Calculated properties

1. Mg$_{2}$Cu (Fddd), cell axes in order of increasing length a, b, c: PBEsol + Boltzmann transport (remark: the same calculation in r2SCAN missed its lab check) electron-phonon resistivity at 373 K along [100] 6.34 μΩ cm, phonon-limited electrical resistivity along b at 373 K 7.78 μΩ cm, ρ$_{c}$(373 K), phonon-limited 8.75 μΩ cm, direction-averaged phonon-limited resistivity at 373 K 7.49 μΩ cm
2. D0a MoNi$_{3}$, cell chosen so that a < b: PBEsol + Boltzmann transport (remark: the same calculation in r2SCAN missed its lab check) electron-phonon resistivity at 373 K along [100] 57.8 μΩ cm, phonon-limited electrical resistivity along b at 373 K 12.5 μΩ cm, ρ$_{c}$(373 K), phonon-limited 78.3 μΩ cm, direction-averaged phonon-limited resistivity at 373 K 27.3 μΩ cm
3. S phase (Al$_{2}$CuMg): r2SCAN + Boltzmann transport (remark: this method missed its lab check) electron-phonon resistivity at 373 K along [100] 7.37 μΩ cm, phonon-limited electrical resistivity along b at 373 K 11.7 μΩ cm, ρ$_{c}$(373 K), phonon-limited 6.75 μΩ cm, direction-averaged phonon-limited resistivity at 373 K 8.12 μΩ cm
4. YPd$_{2}$Si$_{2}$ (I4/mmm): r2SCAN + Boltzmann transport (remark: this method missed its lab check) electron-phonon resistivity at 373 K along [100] 26.9 μΩ cm, ρ$_{c}$(373 K), phonon-limited 11.2 μΩ cm, direction-averaged phonon-limited resistivity at 373 K 18.3 μΩ cm
5. LuSi (Cmcm): RPBE + Boltzmann transport (remark: the same calculation in r2SCAN missed its lab check) electron-phonon resistivity at 373 K along [100] 70.9 μΩ cm, phonon-limited electrical resistivity along b at 373 K 43.3 μΩ cm, ρ$_{c}$(373 K), phonon-limited 12.9 μΩ cm, direction-averaged phonon-limited resistivity at 373 K 26.2 μΩ cm
6. AlB2-type ScB$_{2}$: PBEsol + Boltzmann transport (remark: the same calculation in r2SCAN missed its lab check) electron-phonon resistivity at 373 K along [100] 10.6 μΩ cm, ρ$_{c}$(373 K), phonon-limited 12.5 μΩ cm, direction-averaged phonon-limited resistivity at 373 K 11.1 μΩ cm
7. W$_{2}$CoB$_{2}$ (Immm): PBEsol + Boltzmann transport (remark: the same calculation in r2SCAN missed its lab check) electron-phonon resistivity at 373 K along [100] 23.2 μΩ cm, phonon-limited electrical resistivity along b at 373 K 17.6 μΩ cm, ρ$_{c}$(373 K), phonon-limited 31.0 μΩ cm, direction-averaged phonon-limited resistivity at 373 K 22.7 μΩ cm
8. MnP-type PdSi: RPBE + Boltzmann transport (remark: the same calculation in r2SCAN missed its lab check) electron-phonon resistivity at 373 K along [100] 17.8 μΩ cm, phonon-limited electrical resistivity along b at 373 K 25.0 μΩ cm, ρ$_{c}$(373 K), phonon-limited 24.3 μΩ cm, direction-averaged phonon-limited resistivity at 373 K 21.9 μΩ cm